compound & space group & system & functional & formation energy [eV per atom] \\
\hline
triclinic BaDyFe$_{4}$O$_{7}$ & P1 & - & r²SCAN+U+rVV10 & -2.2 \\
tetragonal BaYCuFeO$_{5}$ & P4/nmm & - & r²SCAN+U & -2.5 \\
monoclinic Zr$_{2}$Mn$_{5}$Sn$_{3}$ & Cm & - & r²SCAN & -0.1 \\
monoclinic Lu$_{2}$ZrO$_{5}$ & P2$_{1}$/c & - & r²SCAN & -3.8 \\
La2SbO5 & P-1 & - & r²SCAN+rVV10 & -3.0 \\
monoclinic RaBa$_{4}$CaIn$_{4}$NOF$_{25}$ & Pm & - & r²SCAN & -3.3 \\
hexagonal SrAgSb & P6$_{3}$/mmc & - & r²SCAN+rVV10 & -0.9 \\
CaCuZnMnSe4 & Cm & - & r²SCAN & -1.0 \\
Ca2NiMoO6 & Cmc21 & - & r²SCAN+U & -2.3 \\
Lu4O5 & Cc & - & r²SCAN & -3.5 \\
monoclinic Ta$_{2}$RhZn & C2/m & - & r²SCAN & -0.3 \\
Ni2Au & P-1 & - & r²SCAN & 0.1 \\
orthorhombic CeFeAl$_{3}$Si & Cmcm & non-spin-polarized & r²SCAN & -0.3 \\
monoclinic K$_{6}$PbMgSc$_{4}$S$_{12}$ & P2/m & - & HSE06 & -1.6 \\
monoclinic ScAl$_{4}$Bi$_{4}$ & Pm & - & r²SCAN+rVV10 & -0.2 \\
orthorhombic Ca$_{3}$CuNi$_{2}$N$_{3}$ & Cccm & - & PBEsol & -0.7 \\
triclinic Al$_{3}$CO$_{2}$ & P1 & - & r²SCAN+rVV10 & -1.8 \\
monoclinic Ti$_{3}$OsIr & C2/m & - & PBEsol & -0.7 \\
CoPd5Pb2Bi2Se4 & C2 & - & r²SCAN & -0.4 \\
tetragonal Ti$_{8}$AlC$_{4}$ & I4/m & - & r²SCAN & -0.7 \\
orthorhombic Y$_{3}$BO$_{3}$N$_{2}$ & Pmmm & - & r²SCAN & -2.7 \\
orthorhombic CrIr$_{2}$O$_{7}$ & Cmc2$_{1}$ & - & r²SCAN+rVV10 & -1.2 \\
AuGeSe3 & Pm & - & r²SCAN+rVV10 & -0.2 \\
tetragonal K$_{4}$MnGa$_{3}$O$_{8}$(OH)$_{4}$ & P-4 & - & r²SCAN & -1.6 \\